| Formula | Symmetry | Case | Theory | Remark | ΔE_sub [eV] |
|---|---|---|---|---|---|
| ordered Sn0.25Si0.25Ge0.5 | #38 | Co-for-Si substitution, 1 out of 8 | r2SCAN+rVV10 | - | 1.55 |
| cubic Hf3N4 | - | Ir-for-Hf substitution, 1 out of 12 | r2SCAN | doubtful | 7.38 |
| AlPt3 | #221 | Ga-for-Pt substitution, 1 out of 24 | SevenNet-0 (machine-learned potential) | - | -0.73 |
| RhLaMgGe2 | #119 | Sr-for-La substitution, 1 out of 5 | r2SCAN | - | 1.08 |
| Ga2CuAsSe2 | #119 | Ge-for-As substitution, 1 out of 9 | N12 | - | 1.00 |
| 6R-TaSe2 | R3m | As substituting for Se (site 1 of 4), 1 in 16 | r2SCAN | doubtful: it includes the strain energy of another functional's geometry | 1.10 |
| Zr3Pt5 | P4/mmm | Hf substituting for Zr (14-fold site), 1 in 12 | HSE06 | - | -0.09 |
| ordered In0.75Al0.25As0.25Sb0.75 | #156 | Si-for-As substitution, 1 out of 4 | PBEsol | - | 1.10 |
| W3NbCN3 | #8 | Bi-for-W substitution (next to 1 C and 5 N), 1 out of 9 | PET-OMAD-S (machine-learned potential) | - | 4.79 |
| K2PbHgCl6 | R3 | Sr substituting for K (site 2 of 2), 1 in 6 | r2SCAN | - | -1.76 |
| Bi2BaO6 | #162 | S-for-O substitution, 1 out of 18 | r2SCAN | - | 1.80 |
| MgGeP2 | #122 | Te-for-P substitution, 1 out of 16 | SevenNet-l3i5 (machine-learned potential) | - | 0.00 |
| Sc6SeS5 | #12 | O-for-S substitution (site 2 of 3), 1 out of 20 | r2SCAN | - | -0.55 |
| TiO | P-62m | Ni substituting for Ti (6-fold site), 1 in 18 | r2SCAN | - | 4.00 |
| BaCaLa2Rh | P2/m | Cd substituting for Ca, 1 in 6 | PBEsol | - | -0.29 |
| Fe4MnTi | #216 | Nb-for-Ti substitution, 1 out of 4 | r2SCAN | doubtful | 0.09 |
| MoBi6O12 | #148 | S-for-O substitution (next to 2 Bi), 1 out of 24 | r2SCAN | doubtful: the cells may differ in a second way, such as a distortion that only some of them made, so their differences needn't come from the stated change | 2.61 |
| Ru2YLaSi2 | #99 | Gd-for-Y substitution, 1 out of 4 | r2SCAN | doubtful: it includes the strain energy of another functional's geometry | 0.17 |
| Pt9ZrMg2 | #123 | Pd-for-Pt substitution (site 1 of 4), 1 out of 18 | PBEsol | - | 0.23 |
| Y2C3N6 | C2/m | Sn substituting for Y, 1 in 6 | r2SCAN | - | 7.14 |
| Ga5IrZr | #123 | Ge-for-Ga substitution (12-fold site), 1 out of 20 | LDA | - | 0.49 |
| CuZrSiP | #129 | Co-for-Cu substitution, 1 out of 8 | SevenNet-l3i5 (machine-learned potential) | - | -0.63 |
| L12 PdCu3 | Pm-3m | Nb substituting for Pd, 1 in 8 | optPBE-vdW | - | 1.42 |
| K2H2VOF5 | #15 | Mn-for-vanadium substitution, 1 out of 4 | PBEsol | - | 1.56 |